DFT results

LaBi3Al4O12 in Im-3m / LDA (remark: doubtful: it includes the strain energy of another functional's geometry) / E_mix (ref. LaAlO₃ and BiAlO₃, both Pm3̄m) -2.708 meV atom⁻¹